{"compound": "CVMo", "space_group": "No. 156", "system": "3 + 3 superlattice", "method": "DFT (PBEsol)", "volume [Å³/atom]": 11}
{"compound": "Cr3Ge", "space_group": "No. 194", "method": "r2SCAN meta-GGA", "volume [Å³/atom]": 12}
{"compound": "TaNbAs4", "space_group": "No. 13", "system": "2 + 2 superlattice", "method": "LAK", "volume [Å³/atom]": 19}
{"compound": "V10PtRh", "space_group": "Pmmm", "system": "1 + 1 superlattice", "method": "DFT (PBEsol)", "volume [Å³/atom]": 13}
{"compound": "MgHfZrIn", "space_group": "Pmmm", "system": "2 + 2 superlattice", "method": "DFT (PBEsol)", "volume [Å³/atom]": 21}
{"compound": "IrNi4", "space_group": "No. 87", "method": "DFT (PBEsol)", "volume [Å³/atom]": 11}
{"compound": "AgCu2InBi2", "space_group": "No. 115", "method": "DFT (PBEsol)", "volume [Å³/atom]": 22}
{"compound": "AgGa3AsPSe2", "space_group": "Pm", "system": "2 + 2 superlattice", "method": "DFT (PBEsol)", "volume [Å³/atom]": 23}